Compound & Symmetry & System & Method & Remark & γ$_{surf}$ [J/m²] \\
\hline
Mg4GaSn & P4/mmm & (101) surface, 11.4 Å film & HSE06 & doubtful: it includes the strain energy of another functional's geometry & 0.60 \\
(100)-oriented UBN surface & Cmcm, No. 63 & 5.3 Å thick & optPBE-vdW & doubtful: it includes the strain energy of another functional's geometry & 2.66 \\
MnCo3Al4 & P4/mmm & (110) surface, 4.0 Å film & r2SCAN & doubtful: it includes the strain energy of another functional's geometry & 2.19 \\
(10-10)-oriented Ti$_{3}$TaNb$_{2}$Ru$_{6}$ surface & P-3m1, No. 164 & 3.8 Å thick & HSE06 & doubtful: it includes the strain energy of another functional's geometry & 2.76 \\
ZrRhGe & Pnma & (010) surface, 8.0 Å film & OFR2 & doubtful: it includes the strain energy of another functional's geometry & 2.18 \\
(100)-oriented MgCd$_{2}$Hg$_{2}$S$_{5}$ surface & I-4m2, No. 119 & 4.1 Å thick & PBEsol & - & 0.32 \\
Cu2InAlS4 & I-42m & (100) surface, 5.4 Å film & WC & doubtful: it includes the strain energy of another functional's geometry & 0.85 \\
(110)-oriented Zr$_{4}$FeGa surface & P4/mcc, No. 124 & 13.7 Å thick & HSE06 & doubtful: it includes the strain energy of another functional's geometry & 1.50 \\
(101)-oriented MnNi$_{2}$ surface & I4$_{1}$/amd, No. 141 & 10.4 Å thick & r²SCAN+rVV10 & - & 2.66 \\
rutile GeO2 & P42/mnm & (100) surface, 11.1 Å film & rigid-ion Morse (force field) & - & 2.10 \\
(11-20)-oriented RbLiHgF$_{6}$ surface & P312, No. 149 & 10.8 Å thick & LDA & doubtful: it includes the strain energy of another functional's geometry & 0.26 \\
(10-11)-oriented V$_{7}$Co$_{6}$ surface & R-3m, No. 166 & 4.0 Å thick & PBEsol & - & 3.31 \\